DFT results

* tetragonal NbIr4Al5 (P4/mmm, tetragonal): HSE06 hybrid DFT (remark: doubtful: it includes the strain energy of another functional's geometry) formation energy -1.02 eV/atom